Calculated properties

B3-type ZnO with cation-site occupancies of 4.17% Na and 4.17% Sc, stress-free, one quasi-random Zn44Na2Sc2O48 cell | DFT (PBEsol) (remark: not checked against measurements) | unit-cell parameter a: 4.575 Å
ligand exchange between [MoO4]²⁻ and C6H8O7 in water (yielding [MoO2(C6H5O7)(OH)]²⁻ + H2O), ligand, in any protonation state: citrate | r2SCAN-D4/SMD//B3LYP-D4 with no outer waters (remark: not checked against measurements, and ωB97M-V/SMD's mean absolute error on binding constants is 8.1 log units) | log10 equilibrium constant (25 °C): 15.5
clean NiSi(010) (Pnma setting, b the shortest axis), Si atom (bonded to 3 H and N) of intact adsorbed trisilylamine, coverage 0.89 per nm² | r2SCAN+rVV10 (remark: the thin slab distorts; the surface is metastable, as it has a lower form; partly dissociated, with a bond stretched by over 18%; at best metastable, as a reacted form is lower) | Si-H bond distance: 1.48 Å | Si-N bond distance: 1.79 Å | perpendicular height above the outermost heavy atom of the adsorbate-free substrate: 2.8 Å
amorphous Al2O3 with 7.2 OH per 100 Å² of surface, reaction phenol → OPh* + H* (by O-H scission), 1.11 nm² cell | rev-vdW-DF2//r2SCAN+rVV10 (remark: not checked against measurements; one patch of a glass that a learned potential made; the slab has a lower form) | reaction energy with the products still adsorbed, referenced to the separated reactants: -1.09 eV